Calculated properties

[HSE] MgO, carbon replacing oxygen, total spin moment of 2 μB in the 0 charge state and 1 μB in the -1 charge state (remark: such energies were too low in their lab check): vertical emission energy for recombination of a conduction band electron with the defect in charge state 0 = 1.60 eV, vertical photoionization energy for electron emission from charge state -1 = 4.00 eV, vertical luminescence energy for valence-band hole capture, initial defect charge -1 = 2.54 eV, optical ionization energy (vertical) for hole detrapping from charge 0 = 4.94 eV
[r²SCAN] m-HfO2, pair made of scandium replacing hafnium and an oxygen-site vacancy, O site, CN = 3 (Hf), d_avg = 2.08 Å, M = 0 μB (q = +1), 1 μB (q = 0), metastable at q = 0 (remark: the host also self-traps holes; such energies were too low in their lab check): vertical luminescence energy for valence-band hole capture, initial defect charge 0 = 2.06 eV, optical ionization energy (vertical) for hole detrapping from charge +1 = 4.43 eV
[HISS] GaAs, fluorine replacing arsenic, total spin moment of 1 μB in the +1 charge state and 0 μB in the 0 charge state (remark: one charge is never the lowest (negative U); it has rearranged away from the named sites; such values missed their lab check): vertical emission energy for recombination of a conduction band electron with the defect in charge state +1 = 0.28 eV, optical ionization energy (vertical) for hole detrapping from charge +1 = 1.44 eV
[HSE] cubic Y2O3, antimony replacing yttrium, Y site surrounded by 6 O atoms averaging 2.28 Å away, m_tot(q = -1) = 1 μB, m_tot(q = -2) = 0 μB (remark: one charge is never the lowest (negative U); the host also self-traps holes; such energies were too low in their lab check): vertical luminescence energy for valence-band hole capture, initial defect charge -2 = 3.14 eV, optical ionization energy (vertical) for hole detrapping from charge -1 = 5.39 eV
[HISS] h-BN in No. 194, carbon replacing nitrogen, total spin moment of 1 μB in the 0 charge state and 0 μB in the -1 charge state (remark: such values missed their lab check): vertical emission energy for recombination of a conduction band electron with the defect in charge state 0 = 2.82 eV, vertical photoionization energy for electron emission from charge state -1 = 3.76 eV, vertical luminescence energy for valence-band hole capture, initial defect charge -1 = 2.50 eV, optical ionization energy (vertical) for hole detrapping from charge 0 = 3.44 eV
[DD-r2SCAN] InP, technetium replacing indium, total spin moment of 2 μB in the +2 charge state and 1 μB in the +1 charge state (remark: such values missed their lab check): vertical emission energy for recombination of a conduction band electron with the defect in charge state +2 = 1.24 eV, vertical photoionization energy for electron emission from charge state +1 = 1.44 eV, optical ionization energy (vertical) for hole detrapping from charge +2 = 0.24 eV
[DD-r2SCAN] Si2N2O in Cmc21, N on O's site, net spin 1 μB at charge 0 and 0 μB at charge -1 (remark: such values missed their lab check): vertical emission energy for recombination of a conduction band electron with the defect in charge state 0 = 3.81 eV, vertical photoionization energy for electron emission from charge state -1 = 6.12 eV, vertical luminescence energy for valence-band hole capture, initial defect charge -1 = 1.92 eV, optical ionization energy (vertical) for hole detrapping from charge 0 = 4.23 eV
[r²SCAN] beta-Si3N4 in No. 176, pair made of hafnium replacing silicon and interstitial oxygen, total magnetization (μB): 1 for q = -1, 0 for q = -2, metastable minimum for q = -2 (remark: one charge is never the lowest (negative U); such energies were too low in their lab check): vertical emission energy for recombination of a conduction band electron with the defect in charge state -1 = 1.81 eV, vertical photoionization energy for electron emission from charge state -2 = 4.21 eV, vertical luminescence energy for valence-band hole capture, initial defect charge -2 = 0.78 eV, optical ionization energy (vertical) for hole detrapping from charge -1 = 3.18 eV
[r²SCAN] ordered Hf0.5Zr0.5O2 in No. 7, carbon replacing oxygen, O site, 2 Hf + 2 Zr neighbours at a mean 2.19 Å, net moment 1 μB at charge +5 and 0 μB at charge +4 (remark: it has rearranged away from the named sites; one charge is never the lowest (negative U); an unsure charge correction; a lower structure may be missing; such energies were too low in their lab check): vertical emission energy for recombination of a conduction band electron with the defect in charge state +5 = 1.94 eV
[DD-r2SCAN] argutite (GeO2), mercury replacing germanium, total spin moment of 0 μB in the +2 charge state and 1 μB in the +1 charge state (remark: such values missed their lab check): vertical emission energy for recombination of a conduction band electron with the defect in charge state +2 = 3.57 eV, optical ionization energy (vertical) for hole detrapping from charge +2 = 1.43 eV
[HISS] diamond (C), cobalt at a substitutional site, total spin moment of 0 μB in the +1 charge state and 1 μB in the 0 charge state (remark: such values missed their lab check): vertical emission energy for recombination of a conduction band electron with the defect in charge state +1 = 3.70 eV, vertical photoionization energy for electron emission from charge state 0 = 4.26 eV, vertical luminescence energy for valence-band hole capture, initial defect charge 0 = 1.76 eV, optical ionization energy (vertical) for hole detrapping from charge +1 = 2.32 eV
[HSE] 4H-SiC, pair made of magnesium replacing silicon and a silicon-on-carbon antisite, h site of Si, k site of C, net magnetization 2 μB in the +2 charge state and 1 μB in the +1 charge state, +2 charge state in a metastable structure (remark: it has rearranged away from the named sites; one charge is never the lowest (negative U); such energies were too low in their lab check): vertical emission energy for recombination of a conduction band electron with the defect in charge state +2 = 1.60 eV, vertical photoionization energy for electron emission from charge state +1 = 2.93 eV, vertical luminescence energy for valence-band hole capture, initial defect charge +1 = 0.21 eV, optical ionization energy (vertical) for hole detrapping from charge +2 = 1.54 eV
[r²SCAN] wurtzite ZnO in P63mc, In on Zn's site next to a vacancy of O, net spin 0 μB at charge +3 and 1 μB at charge +2, in a metastable form at charge +3 (remark: one charge is never the lowest (negative U); the pair isn't bound at some charges; one charge would lose its carrier to a band; such energies were too low in their lab check): vertical emission energy for recombination of a conduction band electron with the defect in charge state +3 = 0.59 eV, optical ionization energy (vertical) for hole detrapping from charge +3 = 0.67 eV
[DD-r2SCAN] alpha-quartz SiO2, pair made of carbon replacing oxygen and an oxygen-site vacancy, total magnetization (μB): 1 for q = +3, 0 for q = +2, metastable minimum for q = +2 (remark: one charge is never the lowest (negative U); a lower electronic state was found; the pair isn't bound at some charges; an unsure charge correction; such values missed their lab check): vertical emission energy for recombination of a conduction band electron with the defect in charge state +3 = 4.34 eV, vertical photoionization energy for electron emission from charge state +2 = 9.12 eV, vertical luminescence energy for valence-band hole capture, initial defect charge +2 = 1.46 eV, optical ionization energy (vertical) for hole detrapping from charge +3 = 6.24 eV
[HISS] ZnTe, zinc-site vacancy, total spin moment of 0 μB in the 0 charge state and 1 μB in the -1 charge state (remark: the spin is unsure; such values missed their lab check): vertical emission energy for recombination of a conduction band electron with the defect in charge state 0 = 0.57 eV, optical ionization energy (vertical) for hole detrapping from charge 0 = 2.07 eV
[HSE] β-Ga2O3 in No. 12, vanadium replacing gallium, Ga site surrounded by 6 O atoms averaging 2.00 Å away, m_tot(q = +1) = 1 μB, m_tot(q = 0) = 2 μB (remark: such energies were too low in their lab check): vertical emission energy for recombination of a conduction band electron with the defect in charge state +1 = 0.83 eV, vertical photoionization energy for electron emission from charge state 0 = 2.84 eV
[DD-r2SCAN] rutile (TiO2), osmium replacing titanium, total spin moment of 1 μB in the -1 charge state and 0 μB in the -2 charge state (remark: the spin is unsure; depends on the cell's size; the host also self-traps holes; such values missed their lab check): vertical luminescence energy for valence-band hole capture, initial defect charge -2 = 2.60 eV
[DD-r2SCAN] α-Al2O3, lithium replacing aluminum, total spin moment of 0 μB in the 0 charge state and 1 μB in the -1 charge state (remark: a lower electronic state was found; such values missed their lab check): vertical emission energy for recombination of a conduction band electron with the defect in charge state 0 = 2.40 eV, optical ionization energy (vertical) for hole detrapping from charge 0 = 7.75 eV
[DD-r2SCAN] InGaZnO4 in P2/m, Hf on In's site next to interstitial F, with its cations ordered, on the In site with 6 O neighbours at a mean 2.19 Å, net spin 1 μB at charge +1 and 0 μB at charge 0, in a metastable form at charge 0 (remark: such values missed their lab check): vertical emission energy for recombination of a conduction band electron with the defect in charge state +1 = 0.38 eV, vertical photoionization energy for electron emission from charge state 0 = 3.69 eV, vertical luminescence energy for valence-band hole capture, initial defect charge 0 = 0.40 eV, optical ionization energy (vertical) for hole detrapping from charge +1 = 3.71 eV
[HSE] ZrSiO4 in No. 141, zirconium-site vacancy, total spin moment of 1 μB in the -3 charge state and 0 μB in the -4 charge state (remark: one charge is never the lowest (negative U); such energies were too low in their lab check): vertical emission energy for recombination of a conduction band electron with the defect in charge state -3 = 3.08 eV, vertical photoionization energy for electron emission from charge state -4 = 5.60 eV, vertical luminescence energy for valence-band hole capture, initial defect charge -4 = 0.86 eV, optical ionization energy (vertical) for hole detrapping from charge -3 = 3.38 eV
[HSE] bixbyite In2O3, palladium replacing indium, In site surrounded by 6 O atoms averaging 2.18 Å away, m_tot(q = +1) = 0 μB, m_tot(q = 0) = 1 μB (remark: the host also self-traps holes; such energies were too low in their lab check): vertical luminescence energy for valence-band hole capture, initial defect charge 0 = 1.07 eV
[DD-r2SCAN] Si, pair made of aluminum at a substitutional site and interstitial carbon, total magnetization (μB): 0 for q = +1, 1 for q = 0, metastable minimum for q = 0 (remark: it has rearranged away from the named sites; the same atoms are lower as another defect; such values missed their lab check): vertical emission energy for recombination of a conduction band electron with the defect in charge state +1 = 0.61 eV, vertical photoionization energy for electron emission from charge state 0 = 0.70 eV, vertical luminescence energy for valence-band hole capture, initial defect charge 0 = 0.44 eV, optical ionization energy (vertical) for hole detrapping from charge +1 = 0.54 eV
[HSE] rutile SnO2, sulfur replacing oxygen, total spin moment of 1 μB in the +5 charge state and 0 μB in the +4 charge state (remark: one charge is never the lowest (negative U); the same atoms are lower as another defect; it has rearranged away from the named sites; an unsure charge correction; such energies were too low in their lab check): vertical emission energy for recombination of a conduction band electron with the defect in charge state +5 = 0.59 eV, optical ionization energy (vertical) for hole detrapping from charge +5 = 2.27 eV
[HSE] zinc-blende SiGe in F-43m, Zn on Si's site, an ordered alloy, net spin 1 μB at charge -1 and 0 μB at charge -2 (remark: such energies were too low in their lab check): vertical emission energy for recombination of a conduction band electron with the defect in charge state -1 = 0.56 eV, optical ionization energy (vertical) for hole detrapping from charge -1 = 0.53 eV
[r²SCAN] wurtzite AlN in P63mc, vacancy of Al next to a vacancy of N, net spin 1 μB at charge +3 and 0 μB at charge +2, in a metastable form at charge +2 (remark: the spin is unsure; may be a broken-symmetry spin state; one charge would lose its carrier to a band; such energies were too low in their lab check): vertical emission energy for recombination of a conduction band electron with the defect in charge state +3 = 4.55 eV, optical ionization energy (vertical) for hole detrapping from charge +3 = 0.36 eV
[r²SCAN] rhombohedral AlLaO3 in No. 167, cobalt replacing aluminum, total magnetization (μB): 0 for q = 0, 1 for q = -1, metastable minimum for q = -1 (remark: a lower electronic state was found; such energies were too low in their lab check): vertical emission energy for recombination of a conduction band electron with the defect in charge state 0 = 0.35 eV, vertical photoionization energy for electron emission from charge state -1 = 2.73 eV, vertical luminescence energy for valence-band hole capture, initial defect charge -1 = 1.66 eV, optical ionization energy (vertical) for hole detrapping from charge 0 = 4.04 eV
[DD-r2SCAN] zinc-blende GaP in F-43m, Cu on Ga's site, net spin 2 μB at charge 0 and 1 μB at charge -1 (remark: such values missed their lab check): vertical emission energy for recombination of a conduction band electron with the defect in charge state 0 = 1.84 eV, vertical photoionization energy for electron emission from charge state -1 = 2.05 eV, vertical luminescence energy for valence-band hole capture, initial defect charge -1 = 0.31 eV, optical ionization energy (vertical) for hole detrapping from charge 0 = 0.51 eV
[HSE] cubic BAs, bismuth replacing boron, total spin moment of 0 μB in the +2 charge state and 1 μB in the +1 charge state (remark: such energies were too low in their lab check): vertical emission energy for recombination of a conduction band electron with the defect in charge state +2 = 1.11 eV, vertical photoionization energy for electron emission from charge state +1 = 1.28 eV, vertical luminescence energy for valence-band hole capture, initial defect charge +1 = 0.55 eV, optical ionization energy (vertical) for hole detrapping from charge +2 = 0.71 eV